First-principles data

[rev-vdW-DF2] Q³ α-cristobalite SiO2(101) surface (4.9 SiOH nm⁻²), band of the O-H stretch of hydrogen-bonded OH bonded to Si (one mode per cell) at the reacting site before the step O-Hf(C5H5)2Cl* + H2O → O-Hf(C5H5)2(OH)* + HCl (earlier: HfCp2Cl2 binds at O-H and loses Cl as HCl), lateral cell size 1.6 nm²: ⟨d⟩ of the stretching bonds = 0.985 Å